First-principles data

transition-state theory on optB88-vdW//r²SCAN+rVV10 (no better than guessing on published processes) predicts that the initial uptake of tricarbonyl(trimethylenemethane)ruthenium after the inhibitor (dimethylamino)trimethylsilane (100 Pa; a layer with a one-molecule gap in each cell wherever it stays) on clean Co(0001) compared with amorphous SiO2 with an OH density of 4.1 nm⁻² (partial pressure of the precursor: 10 Pa) (remark: r2SCAN+rVV10 missed its lab check on sticking probabilities; first steps on ideal surfaces, not a film's selectivity; one patch of a glass that a learned potential made; the reference surface relaxed to a lower form; the slab has a lower form; this approach missed its lab check on selectivity; uptake on Co(0001) may be too high; uptake on SiO2 is rough) has a log10 uptake rate on Co(0001) minus log10 uptake rate on SiO2 at 150 °C of 15.8.